DFT results

formula	system	method	remark	areal density of contacts from the film's Hf to the electrode's Si [per nm²]	shortest length of contacts from the film's Hf to the electrode's Si [Å]	mean length of contacts from the film's Hf to the electrode's Si [Å]
Pca2_1 Hf0.5Zr0.5O2(001) ferroelectric capacitor with Si-terminated CoSi2(001) electrodes under short-circuit boundary conditions	8 cation planes thick, ordered alloy, fluorite-type CoSi2 strained to fit the film, abrupt single-domain model, polarization counted from cubic fluorite, with 1/2 O removed for each outermost cation at its top interface, polarized toward the top interface, at the interface that the polarization points away from	r2SCAN+rVV10	not checked against measurements; the electrode is strained by up to 5.1%	11.4	3.20	3.32